{"compound": "orthorhombic nickel boride Ni5B16", "space_group": "Pmma", "method": "r2SCAN meta-GGA", "average Ni Bader charge [e]": 0.35, "average B Bader charge [e]": -0.11}
{"compound": "LuOsH5", "space_group": "Cmcm", "method": "r2SCAN meta-GGA", "avg. Bader vol. (Lu) [Å3]": 13.2, "avg. Bader vol. (Os) [Å3]": 17.1, "avg. Bader vol. (H) [Å3]": 5.6}